1. monoclinic Zn₂HgMgTe₄ (Cm): r2SCAN CBM effective mass 0.10 m₀
2. tetragonal Ti₂As₃S (P4mm): MACE-MPA-0 (machine-learned potential) single-crystal elastic constant C44 51.69 GPa, νH 0.285, isotropic aggregate VP 5.660 km/s, isotropic aggregate VS 3.106 km/s, Debye temperature from elastic constants 402.4 K
3. tetragonal ZrScSi₂P₂ (P4mm), using the ScZrSi₂As₂ cell parameters: PET-MAD-S 1.6 (machine-learned potential) lowest optical phonon frequency at Γ (imaginary shown as negative) 103.8 cm-1
4. monoclinic molybdenum diphosphide (C2/m), using the NbP₂ cell parameters: PBEsol N(E) within ~0.2 eV of EF 0.341 states/eV per atom
5. orthorhombic Si₃N₂O₃ (Cmcm): r2SCAN (remark: doubtful: it relaxed to a cell whose proportions differ from the given one's by over 8%) CBM effective mass 0.55 m₀
6. SrPbWMoO8 (I-4): HSE06 (remark: without LO-TO splitting) maximum zone-center phonon frequency (no LO-TO splitting) 951 cm-1
7. NaLiSe (P4/nmm): PBEsol static relative permittivity 10
8. NaClF (I4/mmm): PBEsol formation energy per atom -1.8 eV atom⁻¹